Calculated properties

monoclinic HfO2 (P21/c), Ba on Hf's site next to N on O's site; HSE (remark: Ba_Hf–N_O(+4) may not be converged; the host may rearrange around Ba_Hf–N_O(+4); the host may rearrange around Ba_Hf(0)); pair binding energy (energy released on pairing) for (Ba_Hf-N_O)^{4+} formed from Ba_Hf^{0} + N_O^{4+}: 2.05 eV